Simulation summary

r2SCAN+rVV10 gives MoSe₄I (P-1, no. 2) a hull distance of 0.0 meV atom⁻¹, a cohesive energy of 3.43 eV/atom, a theoretical density of 5.41 g cm⁻³ and an energy of formation including the spin-orbit interaction of -0.379 eV/atom. r2SCAN+rVV10 gives C₁₀H₁₀Br₄Cl₂N₂O₂U (P-1, no. 2) a conduction-band density-of-states effective mass of 27 mₑ, a Nc at 300 K of 3.6e+21 cm^-3, a spacing of the two lowest CBs of 0.13 eV, a hole mass of 12 mₑ, a hole density-of-states effective mass of 9.9 mₑ and an effective valence band density of states (300 K) of 7.8e+20 cm^-3. r2SCAN+U predicts that perovskite thulium nickelate (Pnma, no. 62) has a zz component of the Ni electric-field-gradient tensor in its principal axis system of -0.90 ×10²¹ V/m², a ηQ(Ni) of 0.62, an absolute value of the nuclear quadrupole coupling constant of nickel of 3.51 MHz and a highest-frequency Ni NQR line of 1.86 MHz. r2SCAN shifted to the HSE06 gap predicts that LaPuN3 (P-1) has a refractive index at 589 nm at 53° to the c axis of 3.18, a n(589 nm) at 16° from the a axis of 3.49 and a refractive index at 589 nm at 54° to the c axis of 4.34.